Calculations on tetragonal ordered Cd₀.₈Hg₀.₂Se (space group I4̄m2, tetragonal) with DFT-r2SCAN yield a crystal density of 5.971 g/cm^3, an average nearest-neighbor distance ⟨dNN⟩ of 2.660 Å, an a of 4.353 Å, a length of lattice vector c of 30.68 Å and an average distance from the Hg site to its 4 nearest neighbors of 2.678 Å.

Calculations on cubic TiNbRu₂ (space group Fm3̄m, cubic) with DFT-PBEsol yield a crystal density of 9.614 g/cm^3, an average nearest-neighbor distance ⟨dNN⟩ of 2.679 Å, an a of 6.188 Å and an average distance from the Nb site to its 8 nearest neighbors of 2.679 Å.

Calculations on hexagonal MnP₂O₇ (space group P6₃/m, hexagonal) (magnetic moments reversed on every other (0001) plane) with DFT-PBEsol yield a crystal density of 3.086 g/cm^3 and an average nearest-neighbor distance ⟨dNN⟩ of 1.567 Å.

Calculations on alpha-magnesium metal with DFT-PBEsol yield a crystal density of 1.795 g/cm^3, an average nearest-neighbor distance ⟨dNN⟩ of 3.145 Å, an a of 3.192 Å, a length of lattice vector c of 5.098 Å and an average distance from the Mg site to its 12 nearest neighbors of 3.168 Å. As measured, Mg (P63/mmc) has a density of 1.74 g/cm³ (hex) and a = 3.209, c = 5.211 Å (hcp).

With DFT-r2SCAN, we obtain for GaB2N2P (space group P3m1) a crystal density of 4.260 g/cm^3, an average nearest-neighbor distance ⟨dNN⟩ of 1.757 Å, an a of 3.018 Å, a length of lattice vector c of 7.429 Å and an average distance from the Ga site to its 4 nearest neighbors of 1.906 Å.

With DFT-PBE, we obtain for cubic calcium ruthenium trioxide (space group Pm3̄m, cubic) (remark: not the ground state) a crystal density of 5.228 g/cm^3, an average nearest-neighbor distance ⟨dNN⟩ of 2.121 Å, an a of 3.917 Å and an average distance from the Ca site to its 12 nearest neighbors of 2.769 Å.

Calculations on tetragonal SbTiO₃ (space group P4mm, tetragonal) with rev-vdW-DF2 (remark: not the ground state) yield a crystal density of 5.507 g/cm^3, an average nearest-neighbor distance ⟨dNN⟩ of 1.973 Å, an a of 3.820 Å, a length of lattice vector c of 4.497 Å and an average distance from the Ti site to its 5 nearest neighbors of 1.980 Å.

Calculations on cubic tin(II) telluride ((001) in-plane biaxial strain of +2%) with DFT-PBEsol yield a crystal density of 6.324 g/cm^3, an average nearest-neighbor distance ⟨dNN⟩ of 3.143 Å, a min. Sn–1NN distance of 3.143 Å, a distance from tin to the furthest atom in its first coordination sphere of 3.208 Å and a strain along the (001) plane normal of -0.067 %. Experiment gives unstrained SnTe (Fm-3m) a density of 6.5 g/cm³.

Calculations on perovskite cesium cadmium fluoride with DFT-PBEsol yield a crystal density of 5.616 g/cm^3, an average nearest-neighbor distance ⟨dNN⟩ of 2.421 Å, an a of 4.471 Å and an average distance from the Cs site to its 12 nearest neighbors of 3.162 Å. In the lab, CsCdF3 (Pm-3m) shows a density of 5.639 g/cm³ (perovskite (cubic), 298 K, X-ray) and a = 4.465 Å (cubic perovskite).

With DFT-PBEsol, we obtain for Cs2AgScCl6 (space group Fm-3m) a crystal density of 3.813 g/cm^3, an average nearest-neighbor distance ⟨dNN⟩ of 2.732 Å, an a of 10.32 Å and an average distance from the Sc site to its 6 nearest neighbors of 2.476 Å. When it is measured, a = 10.452 Å (elpasolite (cubic K2NaAlF6 type), powder X-ray diffraction).

Calculations on cubic ordered GaAs₀.₂₅P₀.₇₅ (space group P4̄3m, cubic) (uniaxially strained by -2.4% along [110]) with DFT-PBE yield a crystal density of 4.369 g/cm^3, an average nearest-neighbor distance ⟨dNN⟩ of 2.383 Å, a min. As–1NN distance of 2.433 Å, a distance from arsenic to the furthest atom in its first coordination sphere of 2.451 Å and a mean transverse strain ε_trans of 0.515 %.

With r2SCAN+D3(BJ), we obtain for monoclinic ordered AlSe₀.₇₅S₀.₂₅ (space group Cm, monoclinic) a crystal density of 3.252 g/cm^3, an average nearest-neighbor distance ⟨dNN⟩ of 2.390 Å, an a of 16.43 Å, a unit cell dimension b of 3.693 Å, a length of lattice vector c of 6.394 Å and a conventional unit-cell parameter β of 97.36 deg.

With rev-vdW-DF2, we obtain for trigonal WSn₂S₃Se₃ (space group P3m1, trigonal) a crystal density of 6.113 g/cm^3, an average nearest-neighbor distance ⟨dNN⟩ of 2.595 Å, an a of 3.629 Å, a length of lattice vector c of 17.97 Å and an average distance from the W site to its 6 nearest neighbors of 2.545 Å.

Calculations on cubic CuZnAs (space group F4̄3m, cubic) ((001) in-plane biaxial strain of +1%) with DFT-PBEsol yield a crystal density of 6.874 g/cm^3, an average nearest-neighbor distance ⟨dNN⟩ of 2.520 Å, a min. As–1NN distance of 2.520 Å, a distance from arsenic to the furthest atom in its first coordination sphere of 2.520 Å and a strain along the (001) plane normal of -1.761 %.

With DFT-PBE, we obtain for cubic tungsten triselenide (space group Pm3̄m, cubic) a crystal density of 5.768 g/cm^3, an average nearest-neighbor distance ⟨dNN⟩ of 2.474 Å, an a of 4.948 Å and an average distance from the Se site to its 2 nearest neighbors of 2.474 Å.

Calculations on orthorhombic LiSnNO (space group Pca2₁, orthorhombic) with DFT-PBEsol yield a crystal density of 4.992 g/cm^3, an average nearest-neighbor distance ⟨dNN⟩ of 1.975 Å, an a of 5.766 Å, a unit cell dimension b of 6.727 Å, a length of lattice vector c of 5.340 Å and an average distance from the Sn site to its 4 nearest neighbors of 2.042 Å.

With DFT-PBE, we obtain for cubic NiPdRh₄S₈ (space group F4̄3m, cubic) ((001) in-plane biaxial strain of +1.2%) a crystal density of 5.749 g/cm^3, an average nearest-neighbor distance ⟨dNN⟩ of 2.313 Å, a min. Rh–1NN distance of 2.370 Å, a distance from rhodium to the furthest atom in its first coordination sphere of 2.407 Å and a strain along the (001) plane normal of -1.523 %.

Calculations on orthorhombic HgGa₂As₂ (space group Cmmm, orthorhombic) with DFT-r2SCAN yield a crystal density of 7.817 g/cm^3, an average nearest-neighbor distance ⟨dNN⟩ of 2.671 Å, an a of 3.828 Å, a unit cell dimension b of 19.67 Å, a length of lattice vector c of 2.764 Å and an average distance from the Hg site to its 6 nearest neighbors of 2.833 Å.

With DFT-PBE, we obtain for tetragonal Zn₄CBr₄ (space group I4/mmm, tetragonal) a crystal density of 5.827 g/cm^3, an average nearest-neighbor distance ⟨dNN⟩ of 2.508 Å, an a of 4.712 Å, a length of lattice vector c of 15.23 Å and a mean distance between the Zn site and its first-shell neighbors of 2.283 Å.

Calculations on InGa3B2P6 (space group P3m1) with DFT-PBEsol yield a crystal density of 4.114 g/cm^3, an average nearest-neighbor distance ⟨dNN⟩ of 2.179 Å, an a of 3.654 Å, a length of lattice vector c of 18.55 Å and a mean distance between the P site and its first-shell neighbors of 2.242 Å.

Calculations on trigonal InAl₂Sb₃ (space group P3m1, trigonal) with DFT-r2SCAN yield a crystal density of 4.716 g/cm^3, an average nearest-neighbor distance ⟨dNN⟩ of 2.703 Å, an a of 4.443 Å, a length of lattice vector c of 22.00 Å and an average distance from the Al site to its 4 nearest neighbors of 2.701 Å.

Calculations on cubic LiCaGa₂ (space group F4̄3m, cubic) with DFT-PBEsol yield a crystal density of 4.112 g/cm^3, an average nearest-neighbor distance ⟨dNN⟩ of 2.903 Å, an a of 6.703 Å and an average distance from the Ga site to its 8 nearest neighbors of 2.903 Å.

With DFT-PBEsol, we obtain for monoclinic FeCo₃B₄ (space group Cm, monoclinic) a crystal density of 7.537 g/cm^3, an average nearest-neighbor distance ⟨dNN⟩ of 1.959 Å, an a of 5.537 Å, a unit cell dimension b of 6.091 Å, a length of lattice vector c of 3.860 Å and a conventional unit-cell parameter β of 111.0 deg.

Calculations on trigonal PtCuAl₃ (space group P3m1, trigonal) with DFT-PBEsol yield a crystal density of 7.347 g/cm^3, an average nearest-neighbor distance ⟨dNN⟩ of 2.478 Å, an a of 4.198 Å, a length of lattice vector c of 5.029 Å and an average distance from the Pt site to its 11 nearest neighbors of 2.646 Å.

Calculations on orthorhombic PtCoNiSi₆ (space group Imm2, orthorhombic) with DFT-PBE yield a crystal density of 6.298 g/cm^3, an average nearest-neighbor distance ⟨dNN⟩ of 2.348 Å, an a of 3.886 Å, a unit cell dimension b of 5.603 Å, a length of lattice vector c of 11.65 Å and an average distance from the Pt site to its 8 nearest neighbors of 2.491 Å.

Calculations on tetragonal AsGa₂AlN₄ (space group P4̄2m, tetragonal) with DFT-PBEsol yield a crystal density of 5.108 g/cm^3, an average nearest-neighbor distance ⟨dNN⟩ of 1.949 Å, an a of 4.604 Å, a length of lattice vector c of 4.560 Å and an average distance from the As site to its 4 nearest neighbors of 2.114 Å.

Calculations on BaSrTi2O6 (space group Amm2) with DFT-PBE yield a crystal density of 5.359 g/cm^3 and an average nearest-neighbor distance ⟨dNN⟩ of 2.068 Å.

Calculations on Ni2ScIn (space group Fm-3m) with DFT-PBE yield a crystal density of 7.414 g/cm^3, an average nearest-neighbor distance ⟨dNN⟩ of 2.722 Å, an a of 6.285 Å and an average distance from the Sc site to its 8 nearest neighbors of 2.722 Å.

With DFT-PBEsol, we obtain for SrB12Si (space group P4/mmm) a crystal density of 2.860 g/cm^3, an average nearest-neighbor distance ⟨dNN⟩ of 1.867 Å, an a of 4.147 Å, a length of lattice vector c of 8.285 Å and an average distance from the Sr site to its 24 nearest neighbors of 3.058 Å.

Calculations on cubic ReRu (space group Pm3̄m, cubic) with DFT-PBE yield a crystal density of 16.28 g/cm^3, an average nearest-neighbor distance ⟨dNN⟩ of 2.670 Å, an a of 3.083 Å and a minimum distance from Ru to any other atom of 2.670 Å.

With DFT-PBEsol, we obtain for Ca2SSe (space group R-3m) a crystal density of 3.328 g/cm^3, an average nearest-neighbor distance ⟨dNN⟩ of 2.869 Å, an a of 4.069 Å, a length of lattice vector c of 39.91 Å and an average distance from the Ca site to its 6 nearest neighbors of 2.879 Å.

With DFT-r2SCAN, we obtain for cubic Ta₄InTe₄Se₄ (space group F4̄3m, cubic) a crystal density of 8.042 g/cm^3, an average nearest-neighbor distance ⟨dNN⟩ of 2.608 Å, an a of 11.12 Å and an average distance from the In site to its 4 nearest neighbors of 2.702 Å.